* α-cristobalite SiO2(101) with 4.9 single silanols per nm², band of the scissor of NH2 bonded to Hf (one mode per cell) at the reacting site after the step O-HfI3* + NH3 → O-HfI2(NH2)* + HI (earlier: HfI4 binds at O-H and loses I as HI), 1.6 nm² cell: DFT (PBEsol) (remark: not checked against measurements; another conformer than in r2SCAN+rVV10; the product may have lower forms; rough, from few k-points) in-plane IR intensity per cell (x + y) 60 km/mol
* wurtzite-type Al0.86B0.14N(0001) capacitor with Nb-terminated NbN(111) electrodes at zero bias, 8 cation planes thick, ordered alloy with zigzag chains of the rarer cation, rock-salt NbN strained to fit the film, single domain: RPBE on r2SCAN+rVV10 geometries (remark: the same calculation in HSE06 missed its lab check; an electrode reconstructed; an interface reacted) Φn (P pointing away from the interface) 1.72 eV, electron barrier height for polarization directed toward the interface 2.13 eV, p-type Schottky barrier with polarisation pointing away from the interface 2.82 eV, Schottky barrier for holes ΦBp (P toward the contact) 2.41 eV
* amorphous In-Ga-O with In:Ga = 1:1, Ga atom (bonded to 4 O; 2.62 Å from the defect) at interstitial H (charge -1; as a hydroxyl; nearest metals Ga at 2.3 Å, Ga at 2.5 Å, In at 2.6 Å, Ga at 2.6 Å and In at 2.9 Å): DFT (r2SCAN) (remark: such values missed their lab check; a learned potential made the glass; metals trap two of the electrons, and in HSE06 such forms are almost never as stable as charge +1; includes a lasting rearrangement of the glass) ⁷¹Ga quadrupolar coupling constant C_Q -15.4 MHz, quadrupolar asymmetry 0.85
* amorphous mixed oxide of indium, gallium and zinc in the atomic proportions 1:4:1, O atom (bonded to 1 In and 2 Ga; 2.58 Å from the defect) at interstitial H (charge -1; as H on metal; nearest metals Ga at 1.5 Å, Ga at 2.6 Å, Ga at 2.6 Å, In at 2.9 Å and Zn at 3.2 Å): HSE06 on r2SCAN geometries (remark: such values missed their lab check; a learned potential made the glass; usually not the lowest form at this charge; includes a lasting rearrangement of the glass) ¹⁷O quadrupolar coupling constant C_Q 5.45 MHz
* wurtzite AlN (No. 186), (N_i–Si_Al) defect complex, charge +1, spin 1/2, about Cs symmetry, nucleus: Al with 4 N at 1.86 to 1.88 Å, 2.9 Å from the atom with the most spin: r2SCAN on HSE06 geometries (remark: the isotropic part lacks core polarization) ²⁷Al Fermi contact coupling A_iso -14.4 MHz, b(²⁷Al) = (A∥ − A_iso)/2 0.40 MHz
* surface obtained from bare rutile GeO2(110) by removing 2.8 O per nm² and incorporating 2 Cl for every O lost, 1.07 nm² cell: HSE06//r2SCAN+rVV10 (remark: sensitive to the slab's thickness) vacuum level offset between the modified and unmodified surfaces (modified minus unmodified), referenced to the bulk-like region of the slab 0.02 eV
* ZnTe (F-43m) at a substitutional Sb doping level of 2.8×10²⁰ cm⁻³ (Te-site dopant fraction x = 1.56%), periodic array of neutral dopants, at the undoped r2SCAN+rVV10 lattice, no spin-orbit coupling: DFT (r2SCAN) (remark: not checked against measurements) theoretical undoped host band gap 1.861 eV
* wurtzite Zn0.67Mg0.33O with In on 4.17% of the cation sites and compensating vacancies on 2.08% of the cation sites, stress-free, one quasi-random Zn29Mg16In2O48 cell, single domain: r2SCAN+rVV10 (remark: functionals disagree widely) clamped-ion term e33^(0) -0.42 C/m², e33 − e33^(0), with e33^(0) the clamped-ion term 2.21 C/m²
* HfO2/SiO2 on Si(001), O atom (bonded to 4 Hf at 2.09 to 2.51 Å; 4.2 Å from the defect's centre; 3.6 Å into the amorphous HfO2 from the SiO2/HfO2 interface nearest the channel's upper face) at an O vacancy (charge +2; 4.5 Å into the amorphous HfO2 from the SiO2/HfO2 interface nearest the channel's upper face) in a stack: r2SCAN ΔSCF on HSE06 geometries (remark: atoms' shifts narrowly missed their lab check; one small model of the interface; includes a wider rearrangement of the stack; a final state kept from drawing electrons into an empty level; without the defect, a final state kept from drawing electrons into an empty level) O 1s binding energy shift with respect to the same atom without the defect 0.71 eV
* step in which adsorbed CHCCHCHCHCC and adsorbed O react to give adsorbed CCCHCHCHCC and adsorbed OH on Rh(100): harmonic transition-state theory on rev-vdW-DF2 (remark: this method missed its lab check on barriers) log10 of the forward rate coefficient in s⁻¹ per surface site at 200 °C, for unit coverages of the reactants 0.0, log10 of the forward rate coefficient in s⁻¹ per surface site at 300 °C, for unit coverages of the reactants 2.2, log10 of the forward rate coefficient in s⁻¹ per surface site at 400 °C, for unit coverages of the reactants 3.8, common logarithm of the rate constant of the back reaction in s⁻¹ per site, at 300 °C and unit coverages 4.5
* ZB GaAs, Ti_Ga, charge 0, spin 1/2, about D2d symmetry, nucleus: Ti with 4 As at 2.51 to 2.52 Å, part of the defect and with the most spin: hybrid DFT (HSE06) (remark: not checked against measurements) ⁴⁷Ti QCC 38.6 MHz, η_EFG 0.00
* surface decomposition of SiHI2* to SiI2* + H* on the Si termination of Mo5Si3(110): r2SCAN+rVV10//rev-vdW-DF2 (remark: not checked against measurements) reaction energy with each species adsorbed separately -0.18 eV
* wurtzite ZnO, (N_O–Cu_Zn) defect complex, charge -1, spin 1/2, about C3v symmetry, nucleus: O with 4 Zn at 1.95 to 2.03 Å, 4.91 Å from the atom with the most spin, mean of 3 alike: r2SCAN on HSE06 geometries (remark: in a test radical the isotropic part was over 25% off the all-electron value) isotropic ¹⁷O hyperfine constant A_iso -7.51 MHz, electron–nuclear dipolar coupling constant T for ¹⁷O (A∥ = A_iso + 2T) -1.51 MHz
* W deposition on an W(110) substrate by thermal ALD with sequential exposures to W(C6H6)2 and then CH3CH2OH, doses: 10 Pa for 2 s then 100 Pa for 10 s, with 5 s purges: a mean-field microkinetic model on rev-vdW-DF2 (worse than guessing on published processes) (remark: this model missed its lab check; the model has no sink for the precursor's carbon, so any that stays limits growth; no growth of W, with solid WC favoured; that may be false, as this functional puts deposition too far uphill; the lack of growth may be false, as a ligand can't leave in the model) net W loading per cycle at T = 100 °C 0.00 atoms/nm²
* low-density amorphous structure of InGaZnO4 at 5.24 grams per cubic centimetre, O atom (bonded to 1 In, 1 Ga and 1 Zn; 3.43 Å from the defect) at an O vacancy (charge +2; the missing O was bonded to 1 In, 1 Ga and 1 Zn; nearest metals Zn at 1.8 Å, In at 2.3 Å, Ga at 2.5 Å, Ga at 3.5 Å and In at 4.0 Å): DFT (r2SCAN) (remark: such values missed their lab check; a learned potential made the glass; includes a lasting rearrangement of the glass) ¹⁷O quadrupolar coupling constant C_Q 5.60 MHz, quadrupolar asymmetry 0.44
* CoSi2 (No. 225), B hopping between interstitial positions, at rest B takes a site of Co and pushes that atom out: RPBE + harmonic transition-state theory on rescaled r2SCAN geometries and vibrations (remark: not checked against measurements; the lowest interstitial has a host atom off its site, which may take a high barrier to reach; in the undisturbed crystal it would dissolve less, bind to vacancies much more strongly and perhaps move faster; reaching this path from the most stable site may cost more) common logarithm of the diffusion constant in m² s⁻¹ at 100 °C -34.2, common logarithm of the diffusion constant in m² s⁻¹ at 400 °C -21.8, common logarithm of the diffusion constant in m² s⁻¹ at 800 °C -16.0, diffusion Ea (local Arrhenius slope, 400 °C) 2.07 eV, base-10 logarithm of the Arrhenius prefactor for diffusion in m²/s at 400 °C -6.3
* sandwich of m-phase HfO2(010) between tungsten (110) slabs (oxygen content raised by 5.6 atoms per nm²), Hf atom (bonded to 6 O at 2.02 to 2.34 Å and 1 C at 2.23 Å; bonded to the added C; 3.1 Å into the monoclinic HfO2(010) from the electrode's outer plane) at C on O's site (1.5 Å outside the electrode's outer plane) in a stack: r2SCAN ΔSCF (remark: atoms' shifts narrowly missed their lab check; one small model of the interface; without the defect, a final state screened by an electron from the metal, up to 1 eV under the poorly screened one; the frozen core made Hf's shifts 21% too large in test molecules) Hf 4f binding energy shift with respect to the same atom without the defect -0.55 eV
* amorphous mixed oxide of indium, gallium and zinc in the atomic proportions 4:1:1, O atom (bonded to 4 In; to 3 In without the defect; 2.44 Å from the defect) at an O vacancy with one H 2.5 Å away (charge -1; as H on metal; the missing O was bonded to 4 In; the metals nearest to the vacant site are In at 1.9 Å, In at 2.0 Å, In at 2.0 Å, In at 2.4 Å and In at 3.7 Å): LAK on r2SCAN geometries (remark: such values missed their lab check; a learned potential made the glass; the structure isn't a minimum in HSE06; it may ionize in a larger cell; metals trap two of the electrons, and in HSE06 such forms are almost never as stable as charge +1; includes a lasting rearrangement of the glass) ¹⁷O quadrupolar coupling constant C_Q 2.76 MHz
* 4H-SiC, pair made of a C interstitial and vanadium on the Si site, 4H polytype, charge +3, Cs symmetry, local vibrational mode: the 3rd highest of 4, mostly of atoms other than the defect's C, in a phonon gap: RPBE at r2SCAN's lattice (remark: its lab check passed, but had no case like this) harmonic vibrational frequency 674 cm^-1
* amorphous Ga-Zn-O with Ga:Zn = 1:1, O atom (bonded to 2 Ga and 1 Zn at 1.84 to 1.96 Å), defect-free, quenched sample 6: HSE06 on r2SCAN geometries (remark: such values missed their lab check; a learned potential made the glass) ¹⁷O quadrupolar coupling constant C_Q 4.81 MHz
* monoclinic Ga2O3, (V_Ga–S_O) defect complex, on the Ga site with 4 O neighbours at a mean 1.84 Å and the O site with 3 Ga neighbours at a mean 1.87 Å, net spin 0 μB at charge +3 and 1 μB at charge +2: hybrid DFT (HSE06) (remark: it has rearranged away from the named sites; the same atoms are lower as another defect; one charge is never the lowest (negative U); the host also self-traps holes; such energies were too low in their lab check) vertical emission energy for radiative capture of a hole by the defect in charge state +2 1.74 eV
* (110) face of bare copper, ordered monolayer of the phosphonic acid C10H6F17O3P (R-PO(OH)2 → RPO3H* + ½ H2, R = 1H,1H,2H,2H-perfluorodecyl), 3.72 molecules per nm², 2 per cell: rev-vdW-DF2 (remark: not checked against measurements; a thicker slab binds a little more weakly) SAM formation energy per molecule vs the unfunctionalized surface and gas-phase precursor (negative if exothermic) -2.59 eV, grafting energy per unit area from the vapour onto the ungrafted surface (negative = favourable) -9.6 eV/nm²
* gaseous ZrCl3(dmae), name: trichloro(2-dimethylaminoethoxo)zirconium: B2GP-PLYP-D3(BJ)//ωB97X-D3(BJ) (remark: not checked against measurements) ionisation energy (vertical) 10.37 eV, IP_ad (cation rearranges during geometry optimization) 8.45 eV, vertical electron affinity 0.11 eV, adiabatic electron affinity (AEA) 0.69 eV, vertical electron detachment energy of the anion 1.17 eV
* amorphous InGaZn4O7 with an amorphous HfO2 overlayer, O atom (bonded to 1 Ga at 1.85 Å and 3 Zn at 2.06 to 2.18 Å; 4.9 Å from the defect's centre; 5.9 Å into the amorphous InGaZn4O7 from the other interface) at an O vacancy (charge +2; 5.5 Å into the amorphous InGaZn4O7 from the interface) in a stack: PBEsol ΔSCF on HSE06 geometries (remark: atoms' shifts narrowly missed their lab check; one small model of the interface; includes a wider rearrangement of the stack) O 1s binding energy shift relative to the average inside the defect-free amorphous InGaZn4O7 0.51 eV, initial-state contribution to the O 1s core-level shift relative to the mean line position inside defect-free amorphous InGaZn4O7 0.44 eV, final-state term in ΔEB(O 1s), taking the interior mean of the defect-free amorphous InGaZn4O7 as zero 0.07 eV
* the aqueous cleavage of the Si-O bond of SiF3-OSi(OH)F2 (a cluster model of SiO2) by water (helped by H3PO4), 3 further explicit waters, etchant at 1 mol/L, associative path: LC-ωPBE-D3(BJ)/SMD//B3LYP-D4 (remark: this method missed its lab check; a lower path may exist) activation free energy at 25 °C (largest rise from the reactants or any earlier minimum, on or off the pathway) 55.4 kJ/mol, log₁₀(k_TST/s⁻¹) per bond (25 °C, [etchant] = 1 M) 3.1
* initially bare Al(110), then modified (added Cl: 4.4 per nm²), recoil ejection of AlCl from the surface, kick along the outward normal to the group fragment of 1 Al and 1 Cl as a whole with ligands that it shared with its neighbours, which has 7 Al-Al, 1 Al-Cl and 1 Cl-Al bonds to the surface and whose Al lies 2.12 Å below the highest atom, 0.90 nm² cell at 0 K, one trajectory after a recoil of 3.208 eV: r2SCAN molecular dynamics potential energy gained by the system at time 186.82 fs 2.29 eV, potential energy gained by the system at time 241.36 fs 2.57 eV
* monoclinic HfO2, (Cu_i–Ba_Hf) defect complex, in its lowest form at each charge: hybrid DFT (HSE06) (remark: the supercell may bias an open shell's anisotropy; it may have changed its form; not checked against measurements) ΔE_form (-2% biaxial strain, (001) plane, q = 0) 940 meV
* wurtzite GaN, (V_Ga–Be_Ga) defect complex, net spin 2 μB at charge 0 and 3 μB at charge -1: hybrid DFT (HSE06) (remark: the same atoms are lower as another defect; may be a broken-symmetry spin state; the spin is unsure) (0/−) acceptor level above the valence band 1.05 eV, (0/−) acceptor level below the conduction band 2.16 eV
* SiF3CH3 adsorbed on a Si-terminated ZrSi2(021) slab (axes c < a < b): rev-vdW-DF2 r(C–H) within the adsorbate 1.10 Å, r(C–Si) within the adsorbate 1.83 Å, maximum Si-F bond length within the adsorbate 1.60 Å
* zinc-blende InP (F-43m), Ag on In's site, net spin 2 μB at charge 0 and 1 μB at charge -1: DD-r2SCAN (remark: such barriers missed their lab check, and real ones can be far lower) Marcus activation energy for electron capture by the defect in charge state 0 2.23 eV, Marcus barrier height for hole trapping at the defect with charge -1 0.21 eV
* bare RuO2(110), ordered monolayer of the carboxylic acid C7H6O2 (R-COOH → RCOO* + H*, R = phenyl, H* on a surface anion): r2SCAN+rVV10 on rev-vdW-DF2 geometries (remark: this kind of calculation missed its lab check; r2SCAN+rVV10's magnetism here may be an artefact; at one density or more, not every molecule is bonded to the surface; at one density or more, protons moved, so the layer isn't quite the equation's product; at one density or more, without spin, though the layer may be magnetic) grafting density giving the lowest per-molecule energy (of 2.55, 3.4 and 5.1) 2.55 molecules/nm²
* gaseous SnMe3(CH2SiMe3), name: trimethyl(trimethylsilylmethyl)tin: G0W0@ωB97X-D3(BJ)//ωB97X-D3(BJ) (remark: not checked against measurements) ionization energy of occupied level 8, counted from the highest, degenerate levels grouped 14.4 eV, ionization energy of occupied level 9, counted from the highest, degenerate levels grouped 14.9 eV, ionization energy of occupied level 10, counted from the highest, degenerate levels grouped 15.4 eV, ionization energy of occupied level 11, counted from the highest, degenerate levels grouped 21.2 eV, ionization energy of occupied level 12, counted from the highest, degenerate levels grouped 21.8 eV, ionization energy of occupied level 13, counted from the highest, degenerate levels grouped 22.3 eV